At the CCSD(T)//ωB97X-D3(BJ) level, the gas-phase dissociative electron attachment e⁻ + MoH2F4 → MoHF4⁻ + H (remark: not checked against measurements) shows a reaction threshold energy from thermochemistry at 0 K of -1.64 eV.
At the B2GP-PLYP-D3(BJ)//ωB97X-D3(BJ) level, O⁻ production by DEA to gas-phase ReO2Cl2 with ReOCl2 as the neutral fragment (remark: not checked against measurements) shows a reaction threshold energy from thermochemistry at 0 K of 4.48 eV.
At the B2GP-PLYP-D3(BJ)//ωB97X-D3(BJ) level, dissociative electron attachment to gas-phase AlCl2(OH) forming OH⁻ and AlCl2 (remark: not checked against measurements) shows a reaction threshold energy from thermochemistry at 0 K of 3.65 eV.
According to PBE0-D3(BJ)//ωB97X-D3(BJ), gas-phase negative ion formation via e⁻ + PO2F → PO2⁻ + F (remark: not checked against measurements) has a reaction threshold energy from thermochemistry at 0 K of 1.77 eV.
According to CCSD(T)//ωB97X-D3(BJ), the dissociative (e,2e) ionization of gas-phase MoH(CO) to CO⁺ and neutral MoH (remark: not checked against measurements) has a reaction threshold energy from thermochemistry at 0 K of 14.84 eV.
According to CCSD(T)//ωB97X-D3(BJ), the gas-phase dissociative ionization e⁻ + Ti(NH2)2(NMe2) → Ti(NH2)(NMe2) + NH2⁺ + 2 e⁻ (remark: not checked against measurements; a structure keeps a stray imaginary mode) has a reaction threshold energy from thermochemistry at 0 K of 15.39 eV.
At the r²SCAN-D4//ωB97X-D3(BJ) level, the dissociative attachment process e + C4H2 → C2H + C2H⁻ in the gas phase (parent molecule: butadiyne) (remark: not checked against measurements) shows a reaction threshold energy from thermochemistry at 0 K of 4.11 eV.
According to PBE0-D3(BJ)//ωB97X-D3(BJ), the gas-phase dissociative ionization e⁻ + Ta(OEt)5 → Ta(OEt)4 + OEt⁺ (rearranged) + 2 e⁻ (remark: not checked against measurements) has a reaction threshold energy from thermochemistry at 0 K of 10.68 eV.
According to ωB97M-V//ωB97X-D3(BJ), the gas-phase dissociative electron attachment e⁻ + PbMe → Pb + CH3⁻ (remark: not checked against measurements; an atom's spin-orbit lowering may be too small) has a reaction threshold energy from thermochemistry at 0 K of 1.57 eV.
At the PBE0-D3(BJ)//ωB97X-D3(BJ) level, the gas-phase ion-pair formation e⁻ + 4-ClC6H4NH2 → C6H4Cl⁺ (SMILES Clc1cc[c]cc1) + NH2⁻ + e⁻ (parent molecule: 4-chloroaniline) (remark: not checked against measurements) shows a reaction threshold energy from thermochemistry at 0 K of 12.42 eV.
According to B2GP-PLYP-D3(BJ)//ωB97X-D3(BJ), the gas-phase dissociative ionization e⁻ + ZnH(SMe) → ZnH + SMe⁺ + 2 e⁻ (remark: not checked against measurements) has a reaction threshold energy from thermochemistry at 0 K of 12.46 eV.
According to B2GP-PLYP-D3(BJ)//ωB97X-D3(BJ), the gas-phase dissociative ionization e⁻ + SiMe2(NEtMe) → SiMe(NEtMe)⁺ + CH3 + 2 e⁻ (remark: not checked against measurements) has a reaction threshold energy from thermochemistry at 0 K of 9.36 eV.